At the r2SCAN+rVV10 level, a surface N atom (bonded to 3 Al, and to Mo of the adsorbate; 0.1 Å above the adsorbate-free surface's top heavy atom) beside intact adsorbed MoO2Cl2 on clean (10-10) surface of AlN (coverage = 1.08/nm2) (remark: partly dissociated, with a bond stretched by over 18%; at best metastable, as a reacted form is lower) shows a smallest bonded N–Al distance of 1.96 angstrom, a length of the longest nitrogen–aluminum bond of 1.97 angstrom and a r(N_surf–Mo_ads) of 1.94 angstrom.